DFT results

Calculations on CoFeTi (space group No. 74) with DFT (r2SCAN) yield a modulus of rigidity of 76 GPa and a modulus of elasticity of 197 GPa.
With r²SCAN+rVV10, we obtain for V5Ag8Na2Rb3Cs2O20 (space group No. 23) an energy separation to the next conduction band at the CBM of 0.18 eV, a closest approach in energy of the top valence band to the next lower band around the VBM of 0.13 eV, a hole effective mass in the lightest direction of 1.06 m_e, a largest principal effective mass of holes of 35.62 m_e, a splitting between the spin-up and spin-down valence band maxima of 0.00 eV and a splitting between the top two valence bands at the VBM of 0.25 eV.